Relaxed structures from a DFT study of these cases:
- a 2-atom Ru cluster on α-cristobalite SiO2(101) with 2.4 OSiMe3 and 2.4 OH per nm²
- a single Ru adatom on α-cristobalite SiO2(101) with 2.4 OSiMe3 and 2.4 OH per nm²
- a 3-atom Ru cluster on α-cristobalite SiO2(101) with 2.4 OSiMe3 and 2.4 OH per nm²
- a 4-atom Ru cluster on α-cristobalite SiO2(101) with 2.4 OSiMe3 and 2.4 OH per nm²
- a 5-atom Ru cluster on α-cristobalite SiO2(101) with 2.4 OSiMe3 and 2.4 OH per nm²
- a 6-atom Ru cluster on α-cristobalite SiO2(101) with 2.4 OSiMe3 and 2.4 OH per nm²

They can include metastable forms and reference structures, such as a clean host or a free molecule. Learned potentials proposed many of the starting structures, and made any amorphous part.

A slab (C12H48O64RuSi36, net moment 2 μB), relaxed in rev-vdW-DF2 with the first 40 atoms held:
161
Lattice="12.8567 0 0 -2.0524 12.6918 0 0 0 30.6" pbc="T T F"
H 7.08 2.814 2
H 3.353 5.987 2
H -0.375 9.16 2
H 8.755 12.333 2
H 1.73 0.184 2.474
H 10.859 3.357 2.474
H 7.132 6.53 2.474
H 3.405 9.703 2.474
O 5.86 1.102 3.332
O 2.133 4.275 3.332
O 11.262 7.448 3.332
O 7.535 10.621 3.332
Si 6.589 2.542 3.355
Si 2.862 5.715 3.355
Si -0.866 8.888 3.355
Si 8.264 12.061 3.355
Si 2.254 0.294 3.843
O 9.266 0.518 3.774
Si 11.383 3.467 3.843
O 5.539 3.691 3.774
Si 7.656 6.64 3.843
O 1.812 6.864 3.774
Si 3.929 9.813 3.843
O 10.942 10.037 3.774
O 0 2.816 3.898
O 9.129 5.989 3.898
O 5.402 9.162 3.898
O 1.675 12.335 3.898
Si 5.232 0.017 4.345
O 2.383 1.84 4.29
Si 1.505 3.19 4.345
O 11.512 5.013 4.29
Si 10.634 6.363 4.345
O 7.785 8.186 4.29
Si 6.907 9.536 4.345
O 4.058 11.358 4.29
O 7.806 2.577 4.414
O 4.078 5.75 4.414
O 0.351 8.923 4.414
O 9.48 12.096 4.414
Si 9.104 1.718 4.852
O 10.418 2.671 4.893
Si 5.378 4.887 4.867
O 6.689 5.846 4.892
Si 1.649 8.066 4.856
O 2.966 9.016 4.892
Si 10.779 11.231 4.875
O -0.766 12.191 4.891
O 5.288 0.64 5.847
O 10.684 7.01 5.838
O 1.519 3.81 5.862
O 6.934 10.149 5.862
O 8.865 1.104 6.331
O 1.407 7.476 6.346
O 5.172 4.281 6.361
O 10.581 10.631 6.374
O 9.572 5.089 7.234
Si 4.812 0.207 7.335
O 0.457 1.896 7.32
Si 10.222 6.58 7.333
O 5.852 8.233 7.308
O 2.095 11.415 7.26
Si 1.094 3.39 7.377
Si 6.484 9.729 7.369
O 11.085 0.524 7.685
O 3.62 6.888 7.688
Si 9.594 1.153 7.778
O 7.367 3.724 7.782
Si 5.857 4.314 7.839
Si 2.128 7.515 7.799
O -0.114 10.059 7.841
O 3.686 1.251 7.861
O 9.097 7.614 7.881
Si -1.623 10.664 7.871
O 5.354 10.756 7.94
O -0.027 4.402 7.991
Si 12.54 0.877 8.332
O 9.724 2.676 8.344
Si 8.876 4.064 8.293
O 11.489 6.633 8.345
Si 5.084 7.213 8.32
Si 1.393 10.418 8.346
O 6.066 0.274 8.367
O 2.373 3.464 8.379
O 5.937 5.833 8.428
O 2.245 9.028 8.404
O 7.733 9.803 8.404
O -1.524 12.187 8.446
O 8.701 0.267 8.794
O 4.975 3.394 8.842
O 1.256 6.61 8.813
Si 3.602 2.519 8.879
Si -0.122 5.75 8.907
Si 8.967 8.871 8.918
O 10.326 9.765 8.873
Si 5.279 12.083 8.881
O 12.418 1.49 9.841
O 8.936 4.653 9.812
O 4.982 7.802 9.841
H 12.037 2.381 9.932
O 1.448 11.046 9.854
H 8.484 5.492 10.003
H 4.459 8.613 9.967
H 1.085 11.938 9.996
O 3.361 1.949 10.373
O 8.692 8.283 10.392
O 5.112 11.701 10.45
O -0.33 5.398 10.474
H 0.072 8.524 10.547
H 7.9 2.199 10.725
H 11.213 8.24 10.901
H 6.187 1.832 11.028
H 7.861 11.767 11.188
H 3.918 4.883 11.333
C -0.629 8.155 11.311
C 7.203 1.737 11.44
H 6.095 9.594 11.402
H 0.912 3.573 11.493
H 6.915 6.033 11.505
H 2.302 6.727 11.528
H 10.041 0.757 11.763
Si -0.151 6.418 11.81
Si 5.585 12.639 11.766
Si 3.159 2.568 11.925
H 5.27 3.865 11.87
Si 8.104 8.181 11.954
C 7.472 12.496 11.961
H 0.792 1.912 12.116
C 4.215 4.11 12.059
H 8.571 5.679 12.099
C 1.341 2.862 12.211
C 7.71 6.355 12.2
H -0.548 8.844 12.168
C 6.489 9.081 12.287
H 7.253 2.324 12.37
C 1.632 6.494 12.37
H 5.721 8.377 12.652
H 1.976 5.565 12.839
H 10.584 5.6 12.842
Ru 8.627 10.733 12.78
H 3.316 0.278 12.884
H 3.628 11.787 13.013
H 4.832 1.177 13.141
C 3.74 1.265 13.127
H 4.148 4.555 13.064
C 11.638 5.661 13.146
H 1.737 7.305 13.11
H 10.303 8.02 13.115
H 6.619 9.833 13.101
H 7.678 12.269 13.097
H 1.175 3.251 13.228
H 7.308 6.218 13.218
C 9.4 8.63 13.257
H 9.965 9.676 13.318
C 4.684 11.969 13.258
H 11.982 4.637 13.357
H 5.112 11.026 13.615
H 6.776 -0.001 14.089
H 3.411 1.523 14.147
H 11.695 6.235 14.084
H 8.993 8.399 14.257

A slab (C12H48O64Ru2Si36, net moment 4 μB), relaxed in r2SCAN+rVV10 with the first 40 atoms held:
162
Lattice="12.8567 0 0 -2.0524 12.6918 0 0 0 30.6" pbc="T T F"
H 7.08 2.814 2
H 3.353 5.987 2
H -0.375 9.16 2
H 8.755 12.333 2
H 1.73 0.184 2.474
H 10.859 3.357 2.474
H 7.132 6.53 2.474
H 3.405 9.703 2.474
O 5.86 1.102 3.332
O 2.133 4.275 3.332
O 11.262 7.448 3.332
O 7.535 10.621 3.332
Si 6.589 2.542 3.355
Si 2.862 5.715 3.355
Si -0.866 8.888 3.355
Si 8.264 12.061 3.355
Si 2.254 0.294 3.843
O 9.266 0.518 3.774
Si 11.383 3.467 3.843
O 5.539 3.691 3.774
Si 7.656 6.64 3.843
O 1.812 6.864 3.774
Si 3.929 9.813 3.843
O 10.942 10.037 3.774
O 0 2.816 3.898
O 9.129 5.989 3.898
O 5.402 9.162 3.898
O 1.675 12.335 3.898
Si 5.232 0.017 4.345
O 2.383 1.84 4.29
Si 1.505 3.19 4.345
O 11.512 5.013 4.29
Si 10.634 6.363 4.345
O 7.785 8.186 4.29
Si 6.907 9.536 4.345
O 4.058 11.358 4.29
O 7.806 2.577 4.414
O 4.078 5.75 4.414
O 0.351 8.923 4.414
O 9.48 12.096 4.414
Si 9.103 1.725 4.833
Si 5.375 4.89 4.85
Si 1.651 8.066 4.845
O 10.413 2.67 4.868
O 6.682 5.841 4.867
O 2.954 9.021 4.868
Si 10.775 11.236 4.852
O -0.771 12.185 4.868
O 5.295 0.648 5.829
O 1.561 3.808 5.841
O 10.689 6.98 5.839
O 6.91 10.139 5.858
O 8.86 1.138 6.307
O 5.156 4.287 6.332
O 1.451 7.485 6.337
O 10.555 10.653 6.343
O 0.435 1.903 7.23
O 9.501 5.097 7.207
O 2.063 11.447 7.2
Si 4.808 0.223 7.301
Si 1.086 3.381 7.324
Si 10.193 6.557 7.318
O 5.809 8.245 7.276
Si 6.46 9.724 7.362
O 11.051 0.588 7.664
Si 9.562 1.195 7.753
O 3.693 1.265 7.819
O 7.309 3.726 7.777
Si 5.812 4.334 7.809
O 3.583 6.944 7.837
Si 2.087 7.533 7.821
O 9.106 7.625 7.841
O -0.166 10.131 7.799
Si -1.679 10.706 7.834
O -0.024 4.423 7.86
O 5.367 10.765 7.956
Si 1.34 10.454 8.243
O 6.034 0.237 8.34
Si 12.514 0.924 8.263
O 9.665 2.71 8.323
Si 8.81 4.082 8.266
Si 5.09 7.252 8.341
O 2.321 3.422 8.366
O 5.91 5.851 8.359
O 11.432 6.562 8.354
O 2.145 9.064 8.377
O 7.719 9.767 8.373
O -1.587 12.222 8.398
O 8.664 0.297 8.729
Si 3.576 2.518 8.842
O 4.908 3.434 8.8
Si -0.148 5.7 8.848
O 1.171 6.635 8.786
O 10.299 9.79 8.823
Si 8.966 8.867 8.874
Si 5.271 12.099 8.868
O 12.447 1.577 9.742
H 12.096 2.467 9.847
O 8.852 4.709 9.763
O 5.188 7.894 9.812
O 1.425 11.117 9.756
H 1.179 12.042 9.894
H 8.298 5.472 9.955
O 3.347 1.901 10.31
H 4.428 8.235 10.337
H 7.462 2.3 10.375
O -0.32 5.178 10.359
O 8.761 8.294 10.354
O 5.115 11.826 10.449
H 0.069 8.126 10.81
H 11.155 7.998 10.861
H 5.9 1.812 11.018
H 6.547 6.298 11.128
H 7.99 12.236 11.103
H 9.863 1.288 11.189
C 6.965 1.866 11.245
H 6.192 9.724 11.219
H 3.476 4.807 11.33
Ru 2.603 9.804 11.296
C -0.785 7.789 11.41
H 0.747 3.179 11.598
Si 7.688 0.195 11.651
C 9.556 0.349 11.656
H 4.971 4.016 11.833
Si -0.526 5.989 11.809
Si 8.033 8.162 11.842
Si 3.092 2.418 11.88
H 0.833 1.462 11.974
C 3.901 4.089 12.039
H 10.04 5.1 12.02
C 7.211 6.492 11.973
H 7.105 2.566 12.075
H 7.923 5.671 12.08
C 6.832 9.543 12.079
C 1.265 2.437 12.206
H 1.879 6.246 12.297
H -0.78 8.393 12.32
H 7.372 10.462 12.315
C 10.939 5.077 12.637
H 3.605 0.144 12.722
H 9.951 0.341 12.676
H 11.234 4.027 12.739
Ru 3.292 8.424 12.751
C 1.007 5.89 12.858
H 6.581 6.484 12.868
H 6.176 9.318 12.927
C 3.866 1.166 13.016
H 4.951 1.239 13.043
H 3.775 4.507 13.04
H 9.862 9.276 13.077
H 1.225 4.892 13.235
H 10.015 7.524 13.242
C 9.303 8.345 13.191
H 1.067 2.652 13.259
H 3.988 11.921 13.251
C 5.024 12.262 13.292
H 10.699 5.45 13.634
H 5.626 11.425 13.646
H 0.877 6.558 13.715
H 7.146 0.37 14.035
H 3.499 1.309 14.036
H 8.777 8.392 14.149

A slab (C12H48O64Ru2Si36, net moment 4 μB), relaxed in r2SCAN+rVV10 with the first 40 atoms held:
162
Lattice="12.8567 0 0 -2.0524 12.6918 0 0 0 30.6" pbc="T T F"
H 7.08 2.814 2
H 3.353 5.987 2
H -0.375 9.16 2
H 8.755 12.333 2
H 1.73 0.184 2.474
H 10.859 3.357 2.474
H 7.132 6.53 2.474
H 3.405 9.703 2.474
O 5.86 1.102 3.332
O 2.133 4.275 3.332
O 11.262 7.448 3.332
O 7.535 10.621 3.332
Si 6.589 2.542 3.355
Si 2.862 5.715 3.355
Si -0.866 8.888 3.355
Si 8.264 12.061 3.355
Si 2.254 0.294 3.843
O 9.266 0.518 3.774
Si 11.383 3.467 3.843
O 5.539 3.691 3.774
Si 7.656 6.64 3.843
O 1.812 6.864 3.774
Si 3.929 9.813 3.843
O 10.942 10.037 3.774
O 0 2.816 3.898
O 9.129 5.989 3.898
O 5.402 9.162 3.898
O 1.675 12.335 3.898
Si 5.232 0.017 4.345
O 2.383 1.84 4.29
Si 1.505 3.19 4.345
O 11.512 5.013 4.29
Si 10.634 6.363 4.345
O 7.785 8.186 4.29
Si 6.907 9.536 4.345
O 4.058 11.358 4.29
O 7.806 2.577 4.414
O 4.078 5.75 4.414
O 0.351 8.923 4.414
O 9.48 12.096 4.414
Si 9.102 1.723 4.833
Si 5.377 4.892 4.847
Si 1.648 8.067 4.84
O 10.413 2.669 4.869
O 6.682 5.846 4.867
O 2.956 9.015 4.867
Si 10.78 11.233 4.854
O -0.777 12.197 4.869
O 5.257 0.624 5.842
O 1.537 3.816 5.843
O 10.675 7.005 5.829
O 6.935 10.161 5.841
O 8.869 1.127 6.308
O 5.189 4.295 6.334
O 1.427 7.465 6.317
O 10.617 10.629 6.347
O 9.627 5.075 7.227
O 5.86 8.245 7.248
Si 4.841 0.206 7.35
O 0.513 1.911 7.298
Si 10.257 6.562 7.324
Si 6.5 9.726 7.337
O 2.136 11.421 7.309
Si 1.152 3.401 7.354
O 11.102 0.601 7.613
Si 9.595 1.172 7.742
O 7.392 3.773 7.727
O 3.641 6.9 7.651
Si 5.882 4.338 7.794
Si 2.152 7.514 7.758
Si -1.606 10.653 7.838
O 3.749 1.254 7.908
O 9.146 7.573 7.913
O -0.096 10.095 7.864
O 5.398 10.743 7.94
O 0.03 4.389 7.971
Si 12.558 0.885 8.226
O 6.146 0.28 8.297
O 9.704 2.677 8.326
O 2.432 3.46 8.328
Si 8.887 4.072 8.262
O 11.547 6.612 8.29
Si 5.104 7.228 8.257
O 2.254 9.021 8.327
O 7.769 9.767 8.33
O 5.948 5.855 8.367
Si 1.418 10.414 8.363
O -1.556 12.187 8.387
O 8.759 0.238 8.739
O 5.021 3.417 8.791
O 1.29 6.603 8.765
O 10.336 9.761 8.817
Si 5.326 12.085 8.847
Si 3.659 2.546 8.873
Si -0.073 5.742 8.861
Si 8.989 8.865 8.884
O 12.466 1.431 9.781
O 8.933 4.666 9.769
O 5.032 7.83 9.762
O 1.52 11.035 9.843
H 4.613 8.686 9.894
H 12.137 2.316 9.977
H 8.418 5.452 9.977
O 3.408 2.1 10.391
O -0.293 5.373 10.411
O 8.704 8.369 10.376
H -0.117 8.47 10.439
H 0.752 11.264 10.406
O 5.145 11.723 10.399
H 7.729 2.146 10.584
H 11.06 8.108 10.844
H 6.027 1.809 10.914
H 3.844 5.117 11.022
C -0.776 8.072 11.216
H 9.889 0.327 11.286
C 7.036 1.737 11.324
H 6.837 6.07 11.289
H 6.353 9.889 11.313
Ru -1.562 12.543 11.301
H 0.938 3.624 11.44
H 5.266 4.209 11.535
H 2.192 6.915 11.529
Si -0.209 6.384 11.745
Si 5.442 12.671 11.747
C 4.227 4.435 11.786
Si 3.268 2.839 11.877
Si 8.039 8.144 11.88
H 8.399 5.651 12.042
C 7.564 6.352 12.058
H -0.717 8.767 12.066
C 6.504 9.168 12.116
C 7.267 12.654 12.146
H 7.094 2.384 12.204
C 1.453 3.059 12.218
H 5.621 8.529 12.158
H 0.983 2.066 12.307
C 1.539 6.596 12.345
H 7.657 11.671 12.409
H 4.223 4.97 12.738
H 10.539 5.503 12.686
Ru -0.701 11.205 12.697
H 1.966 5.701 12.792
H 3.347 11.917 12.774
H 9.525 0.635 12.983
C 11.57 5.59 13.035
H 7.054 6.222 13.017
H 9.656 9.653 12.981
H 3.509 0.75 13.149
H 1.551 7.388 13.099
H 6.567 9.721 13.055
C 4.391 11.946 13.095
C 3.953 1.748 13.209
H 5.037 1.653 13.17
H 1.291 3.561 13.175
H 10.156 7.973 13.189
C 9.292 8.635 13.164
H 11.93 4.582 13.251
H 4.698 10.923 13.315
H 11.568 6.153 13.971
H 4.444 12.524 14.02
H 3.687 2.165 14.185
H 8.825 8.618 14.152

A slab (C12H48O64Ru2Si36, net moment 4 μB), relaxed in r2SCAN+rVV10 with the first 40 atoms held:
162
Lattice="12.8567 0 0 -2.0524 12.6918 0 0 0 30.6" pbc="T T F"
H 7.08 2.814 2
H 3.353 5.987 2
H -0.375 9.16 2
H 8.755 12.333 2
H 1.73 0.184 2.474
H 10.859 3.357 2.474
H 7.132 6.53 2.474
H 3.405 9.703 2.474
O 5.86 1.102 3.332
O 2.133 4.275 3.332
O 11.262 7.448 3.332
O 7.535 10.621 3.332
Si 6.589 2.542 3.355
Si 2.862 5.715 3.355
Si -0.866 8.888 3.355
Si 8.264 12.061 3.355
Si 2.254 0.294 3.843
O 9.266 0.518 3.774
Si 11.383 3.467 3.843
O 5.539 3.691 3.774
Si 7.656 6.64 3.843
O 1.812 6.864 3.774
Si 3.929 9.813 3.843
O 10.942 10.037 3.774
O 0 2.816 3.898
O 9.129 5.989 3.898
O 5.402 9.162 3.898
O 1.675 12.335 3.898
Si 5.232 0.017 4.345
O 2.383 1.84 4.29
Si 1.505 3.19 4.345
O 11.512 5.013 4.29
Si 10.634 6.363 4.345
O 7.785 8.186 4.29
Si 6.907 9.536 4.345
O 4.058 11.358 4.29
O 7.806 2.577 4.414
O 4.078 5.75 4.414
O 0.351 8.923 4.414
O 9.48 12.096 4.414
Si 9.105 1.722 4.837
Si 5.377 4.892 4.845
Si 1.65 8.067 4.841
Si 10.778 11.238 4.85
O 10.412 2.671 4.865
O 6.681 5.846 4.864
O 2.955 9.019 4.866
O -0.772 12.189 4.867
O 5.252 0.624 5.842
O 1.537 3.798 5.849
O 10.674 7 5.831
O 6.924 10.165 5.839
O 8.9 1.117 6.313
O 5.184 4.291 6.327
O 1.446 7.478 6.327
O 10.579 10.649 6.343
O 9.677 5.029 7.217
O 5.928 8.201 7.243
Si 4.871 0.177 7.346
O 0.572 1.847 7.3
Si 10.294 6.521 7.327
Si 6.54 9.693 7.336
O 2.185 11.376 7.287
Si 1.182 3.345 7.36
O 11.144 0.595 7.629
O 3.678 6.928 7.647
Si 9.631 1.145 7.749
O 7.417 3.77 7.67
O -0.087 10.094 7.721
Si 5.9 4.306 7.776
Si 2.17 7.477 7.768
Si -1.607 10.635 7.812
O 3.768 1.176 7.959
O 0.057 4.314 8
O 9.183 7.509 7.955
O 5.428 10.669 7.993
Si 8.9 4.05 8.25
O 6.192 0.23 8.265
Si 12.591 0.876 8.282
O 9.692 2.645 8.35
O 2.484 3.418 8.305
O 11.607 6.562 8.258
Si 5.149 7.209 8.26
O 7.838 9.744 8.283
Si 1.402 10.368 8.272
O 5.944 5.811 8.379
O 2.213 8.981 8.39
O -1.533 12.149 8.421
O 8.8 0.176 8.721
O 1.34 6.519 8.749
O 5.072 3.342 8.757
O 10.391 9.701 8.795
Si 3.694 2.505 8.884
Si -0.04 5.681 8.868
Si 9.026 8.829 8.886
Si 5.363 12.045 8.853
O 8.904 4.669 9.746
O 12.523 1.425 9.805
O 5.092 7.822 9.76
O 1.287 11.08 9.75
H 8.406 5.474 9.916
H 4.84 8.743 9.877
H 12.254 2.329 10
H -0.191 8.363 10.328
O 3.458 2.095 10.413
O -0.269 5.336 10.417
O 8.696 8.385 10.379
O 5.136 11.726 10.41
H 7.786 2.121 10.489
H 1.719 10.72 10.538
H 3.707 5.163 10.831
H 11.01 8.015 10.808
Ru -0.501 12.05 10.813
H 6.082 1.858 10.881
C -0.817 8.021 11.158
H 9.934 0.238 11.277
C 7.1 1.764 11.262
H 5.199 4.367 11.342
H 6.863 6.099 11.367
H 6.383 9.926 11.363
H 0.938 3.608 11.474
C 4.158 4.556 11.62
H 2.169 6.919 11.61
Si 7.517 0.011 11.742
Si -0.239 6.363 11.747
Si 3.297 2.918 11.864
Si 8.075 8.177 11.906
H -0.739 8.789 11.935
H 8.46 5.689 12.041
H 7.209 2.44 12.114
C 7.621 6.382 12.105
H 5.641 8.521 12.131
C 6.517 9.172 12.138
C 7.283 12.646 12.146
H 1.075 2.008 12.238
C 1.479 3.026 12.221
C 1.488 6.59 12.399
H 4.164 5.155 12.533
H 7.633 11.672 12.488
H 10.513 5.426 12.636
H 3.34 12.053 12.816
H 9.555 0.677 12.938
H 1.905 5.695 12.855
H 9.748 9.707 12.906
Ru -0.245 11.525 12.855
C 11.529 5.552 13.014
H 7.16 6.242 13.087
C 9.349 8.716 13.145
H 6.544 9.689 13.099
C 4.395 12.033 13.102
H 5.19 1.95 13.171
C 4.105 1.988 13.247
H 1.297 3.47 13.203
H 1.462 7.377 13.158
H 10.193 8.03 13.202
H 3.716 0.965 13.291
H 11.915 4.559 13.258
H 4.66 10.998 13.324
H 11.481 6.129 13.94
H 4.497 12.612 14.022
H 8.892 8.768 14.137
H 3.85 2.475 14.193

A slab (C12H48O64Ru2Si36, net moment 4 μB), relaxed in r2SCAN+rVV10 with the first 40 atoms held:
162
Lattice="12.8567 0 0 -2.0524 12.6918 0 0 0 30.6" pbc="T T F"
H 7.08 2.814 2
H 3.353 5.987 2
H -0.375 9.16 2
H 8.755 12.333 2
H 1.73 0.184 2.474
H 10.859 3.357 2.474
H 7.132 6.53 2.474
H 3.405 9.703 2.474
O 5.86 1.102 3.332
O 2.133 4.275 3.332
O 11.262 7.448 3.332
O 7.535 10.621 3.332
Si 6.589 2.542 3.355
Si 2.862 5.715 3.355
Si -0.866 8.888 3.355
Si 8.264 12.061 3.355
Si 2.254 0.294 3.843
O 9.266 0.518 3.774
Si 11.383 3.467 3.843
O 5.539 3.691 3.774
Si 7.656 6.64 3.843
O 1.812 6.864 3.774
Si 3.929 9.813 3.843
O 10.942 10.037 3.774
O 0 2.816 3.898
O 9.129 5.989 3.898
O 5.402 9.162 3.898
O 1.675 12.335 3.898
Si 5.232 0.017 4.345
O 2.383 1.84 4.29
Si 1.505 3.19 4.345
O 11.512 5.013 4.29
Si 10.634 6.363 4.345
O 7.785 8.186 4.29
Si 6.907 9.536 4.345
O 4.058 11.358 4.29
O 7.806 2.577 4.414
O 4.078 5.75 4.414
O 0.351 8.923 4.414
O 9.48 12.096 4.414
Si 9.108 1.722 4.84
Si 5.377 4.893 4.849
Si 1.648 8.069 4.838
Si 10.776 11.228 4.848
O 10.411 2.676 4.865
O 6.682 5.846 4.866
O 2.956 9.017 4.865
O -0.781 12.193 4.867
O 5.246 0.646 5.832
O 1.519 3.82 5.838
O 10.686 7.011 5.823
O 6.932 10.164 5.842
O 8.941 1.121 6.324
O 5.179 4.318 6.346
O 1.427 7.48 6.318
O 10.579 10.56 6.306
O 9.478 5.201 7.244
Si 4.734 0.311 7.329
Si 1.041 3.526 7.348
Si 10.167 6.661 7.307
O 5.729 8.365 7.288
Si 6.43 9.821 7.339
O 1.963 11.558 7.3
O 0.331 2.073 7.379
Si 9.56 1.254 7.809
O 3.68 1.438 7.806
O 7.312 3.81 7.836
Si 5.818 4.417 7.828
O 3.566 6.934 7.756
Si 2.104 7.618 7.775
O 9.071 7.751 7.775
O -0.146 10.045 7.843
Si -1.625 10.685 7.782
O 11.039 0.606 7.896
O -0.018 4.631 7.853
O 5.358 10.911 7.861
O -1.484 12.261 8.109
O 5.991 0.356 8.337
Si 12.563 0.906 8.29
O 9.683 2.792 8.277
Si 8.826 4.156 8.296
O 5.918 5.952 8.345
Si 5.041 7.309 8.301
O 2.273 9.152 8.251
Si 1.341 10.482 8.342
O 2.288 3.571 8.37
O 11.394 6.733 8.353
O 7.659 9.852 8.39
O 8.594 0.432 8.786
Si 3.548 2.665 8.848
O 4.886 3.573 8.837
Si -0.166 5.9 8.845
O 1.152 6.834 8.81
Si 8.92 8.953 8.849
O 10.266 9.877 8.814
Si 5.217 12.198 8.837
O 8.917 4.734 9.807
O 5.01 7.884 9.819
O 1.385 11.059 9.844
O -0.216 1.388 9.878
H 8.392 5.509 10.031
H 4.61 8.746 9.973
H 0.506 1.99 10.104
O 3.247 2.13 10.331
O 8.718 8.332 10.313
H 0.545 11.277 10.316
O -0.343 5.455 10.382
O 5.046 11.766 10.374
H 7.337 2.225 10.584
H -0.155 8.516 10.613
H 10.98 8.093 10.896
H 5.701 1.709 10.997
H 6.617 6.166 11.031
H 6.412 9.957 11.079
Ru -1.656 10.613 11.155
H 3.764 5.033 11.326
C -0.874 8.103 11.331
H 9.624 0.988 11.381
C 6.732 1.737 11.352
H 0.787 3.622 11.458
Ru 10.492 12.611 11.527
Si 7.383 0.03 11.719
H 2.071 6.963 11.667
H 5.156 4.052 11.771
Si -0.316 6.366 11.773
Si 7.954 8.137 11.785
H 7.732 11.978 11.818
Si 3.098 2.704 11.888
C 7.254 6.411 11.885
C 9.221 0.2 12.024
C 4.113 4.261 12.015
H 8.007 5.632 12.017
C 6.597 9.386 11.988
H 6.774 2.367 12.245
C 1.288 3.005 12.209
H -0.86 8.715 12.249
H 0.773 2.032 12.286
H 5.661 8.901 12.272
C 1.409 6.556 12.436
H 10.401 5.421 12.546
H 3.162 0.438 12.811
H 1.841 5.625 12.796
H 6.605 6.37 12.765
H 6.865 10.093 12.774
H 3.397 11.707 12.85
H 4.082 4.679 13.025
C 11.411 5.487 12.955
H 9.42 0.484 13.062
H 4.702 1.254 13.131
C 3.625 1.391 13.083
H 11.767 4.464 13.103
H 9.622 9.385 13.109
C 4.432 11.913 13.131
H 1.148 3.492 13.178
H 9.958 7.647 13.205
C 9.165 8.39 13.17
H 1.397 7.265 13.269
H 4.896 10.969 13.413
H 11.361 5.971 13.932
H 4.42 12.557 14.013
H 3.272 1.65 14.085
H 8.614 8.332 14.115

A slab (C12H48O64Ru2Si36, net moment 4 μB), relaxed in r2SCAN+rVV10 with the first 40 atoms held:
162
Lattice="12.8567 0 0 -2.0524 12.6918 0 0 0 30.6" pbc="T T F"
H 7.08 2.814 2
H 3.353 5.987 2
H -0.375 9.16 2
H 8.755 12.333 2
H 1.73 0.184 2.474
H 10.859 3.357 2.474
H 7.132 6.53 2.474
H 3.405 9.703 2.474
O 5.86 1.102 3.332
O 2.133 4.275 3.332
O 11.262 7.448 3.332
O 7.535 10.621 3.332
Si 6.589 2.542 3.355
Si 2.862 5.715 3.355
Si -0.866 8.888 3.355
Si 8.264 12.061 3.355
Si 2.254 0.294 3.843
O 9.266 0.518 3.774
Si 11.383 3.467 3.843
O 5.539 3.691 3.774
Si 7.656 6.64 3.843
O 1.812 6.864 3.774
Si 3.929 9.813 3.843
O 10.942 10.037 3.774
O 0 2.816 3.898
O 9.129 5.989 3.898
O 5.402 9.162 3.898
O 1.675 12.335 3.898
Si 5.232 0.017 4.345
O 2.383 1.84 4.29
Si 1.505 3.19 4.345
O 11.512 5.013 4.29
Si 10.634 6.363 4.345
O 7.785 8.186 4.29
Si 6.907 9.536 4.345
O 4.058 11.358 4.29
O 7.806 2.577 4.414
O 4.078 5.75 4.414
O 0.351 8.923 4.414
O 9.48 12.096 4.414
Si 9.108 1.722 4.84
Si 5.377 4.893 4.849
Si 1.648 8.069 4.838
Si 10.776 11.228 4.848
O 10.411 2.676 4.865
O 6.681 5.846 4.866
O 2.956 9.017 4.865
O -0.781 12.193 4.867
O 5.247 0.646 5.833
O 1.522 3.818 5.839
O 10.685 7.01 5.823
O 6.933 10.165 5.842
O 8.937 1.12 6.322
O 5.18 4.317 6.344
O 1.428 7.479 6.318
O 10.578 10.562 6.308
O 9.475 5.202 7.245
Si 4.734 0.31 7.329
Si 1.04 3.524 7.348
Si 10.165 6.662 7.308
O 5.73 8.366 7.287
Si 6.429 9.822 7.339
O 1.963 11.557 7.297
O 0.323 2.075 7.38
Si 9.558 1.252 7.806
O 3.68 1.437 7.806
O 7.312 3.806 7.838
Si 5.819 4.416 7.827
O 3.566 6.934 7.758
Si 2.105 7.618 7.775
O 9.073 7.753 7.775
O -0.148 10.048 7.846
Si -1.626 10.688 7.784
O 11.035 0.6 7.888
O -0.017 4.633 7.851
O 5.358 10.912 7.86
O -1.489 12.263 8.115
O 5.989 0.353 8.34
Si 12.556 0.907 8.29
O 9.685 2.79 8.273
Si 8.826 4.154 8.295
O 5.92 5.951 8.343
Si 5.043 7.308 8.3
O 2.272 9.152 8.252
Si 1.341 10.484 8.342
O 2.283 3.566 8.375
O 11.393 6.732 8.354
O 7.659 9.854 8.389
O 8.591 0.435 8.786
Si 3.548 2.663 8.849
O 4.884 3.574 8.834
Si -0.166 5.9 8.844
O 1.152 6.835 8.809
O 10.266 9.878 8.817
Si 5.217 12.198 8.838
Si 8.918 8.954 8.85
O 8.919 4.728 9.807
O 5.014 7.882 9.819
O 1.385 11.061 9.844
O 12.619 1.391 9.879
H 8.395 5.503 10.032
H 4.62 8.746 9.973
H 0.43 2.054 10.102
O 3.259 2.128 10.335
O 8.714 8.332 10.314
H 0.542 11.275 10.318
O -0.34 5.451 10.38
O 5.05 11.761 10.375
H 7.351 2.22 10.597
H -0.162 8.51 10.594
H 10.977 8.086 10.894
H 5.71 1.71 10.996
H 6.623 6.157 11.05
H 6.422 9.967 11.105
Ru -1.654 10.606 11.14
H 9.64 0.904 11.335
H 3.781 5.031 11.325
C -0.874 8.1 11.32
C 6.738 1.732 11.359
H 0.798 3.637 11.46
Ru 10.518 12.607 11.531
H 2.076 6.963 11.65
Si 7.38 0.021 11.725
H 5.167 4.047 11.783
Si -0.31 6.367 11.769
Si 7.958 8.134 11.789
Si 3.105 2.705 11.889
C 7.271 6.403 11.896
H 7.716 11.944 11.942
C 9.214 0.188 12.044
C 4.123 4.26 12.02
H 8.029 5.626 12.017
C 6.587 9.367 11.998
C 1.295 3.014 12.209
H -0.852 8.718 12.235
H 5.647 8.866 12.24
H 0.776 2.044 12.282
H 6.776 2.358 12.255
C 1.417 6.564 12.425
H 10.409 5.428 12.553
H 3.155 0.442 12.818
H 1.852 5.637 12.793
H 6.634 6.358 12.785
H 6.828 10.047 12.816
H 3.377 11.713 12.84
H 4.085 4.681 13.027
C 11.422 5.492 12.958
H 9.396 0.573 13.052
H 4.702 1.249 13.131
C 3.625 1.393 13.087
H 11.776 4.47 13.106
H 9.624 9.398 13.102
C 4.414 11.901 13.126
H 1.159 3.498 13.179
H 1.408 7.282 13.25
H 9.972 7.663 13.202
C 9.173 8.399 13.168
H 4.864 10.947 13.396
H 11.377 5.979 13.934
H 4.41 12.534 14.016
H 3.279 1.655 14.09
H 8.627 8.341 14.116
